Task: estimate the transition-state theory on HSE06-D3(BJ)//r2SCAN+rVV10 result for the etch step (*Si)SiCl3 + *Si-Cl → *Si-*Si + SiCl4(g), where the two that stay were already bonded before the step (SiCl4 leaving, with a neighbour's Cl; once the site has reacted with 2 HCl) on Si(100)(2×1)-Cl, one Cl atop each dimer atom (1.18 nm² surface cell) (remark: r2SCAN+rVV10 missed its lab check on barriers; includes the strain of a crowded layer).
Answer: log10 of the rate constant for crossing the barrier (in s⁻¹) at 25 °C -12.7, log10 of the rate constant for crossing the barrier (in s⁻¹) at 250 °C -1.4 and log10 of the rate constant for crossing the barrier (in s⁻¹) at 600 °C 4.6

Q: What does transition-state theory on r2SCAN+rVV10 give for the reaction SiH2Cl* → SiH2* + Cl* (decomposition of an adsorbed fragment; the group's Cl moves to a surface Si atom that is three or more bonds from its site, and its Si atom bonds to a surface Si atom that is two bonds from its site) at the two atoms of one dimer (Ge-SiH2Cl and Ge-Cl) on otherwise uncovered silicon (001) surface with 2×1 periodicity (2.36 nm² surface cell) (remark: this method missed its lab check on barriers; a state with two lone dangling bonds may have a lower, spin-polarized form)?
A: The log10 of the rate constant in s⁻¹ at 400 °C is 7.3, the log10 of the rate constant in s⁻¹ at 600 °C is 8.3, the log10 of the rate constant in s⁻¹ at 800 °C is 9.0 and the log10 of the rate constant in s⁻¹ at 1000 °C is 9.4.

Q: What does transition-state theory on r2SCAN+rVV10 give for the reaction O-SiH2(NEt2)* + NH2 → O-SiH(NEt2)* + NH3 (hydrogen abstraction by a radical; following O-H* + SiH2(NEt2)2 → O-SiH2(NEt2)* + HNEt2; the grafted Si is bonded to one O of the surface) on SiO$_2$(101) (α-cristobalite, 4.9 single silanols/nm²) (1.63 nm² supercell) (remark: not checked against measurements; depends by tenths of an eV on whether the radical is hydrogen-bonded; depends on whether the radical takes a hydrogen bond)?
A: The log10(k/s⁻¹) from the adsorbed state at 400 °C is 11.6.